Computed values

Zr(NMe2)4 adsorbed on α-quartz SiO2(0001) with 9.7 geminal silanols per nm² (molecular adsorbate, areal density 0.70 nm⁻²) was studied in r²SCAN+rVV10 (remark: this method missed its lab check; at best metastable, as a reacted form is lower in r2SCAN+rVV10), where its electronic adsorption energy ΔE$_{ads}$, exothermic negative equals -0.81 eV.